Calculated properties

Cs$_8$Rb$_4$TiPb$_5$Sn$_3$S$_4$ (space group P1) was studied in r2SCAN+rVV10, where its heat of formation equals -0.78 eV per atom.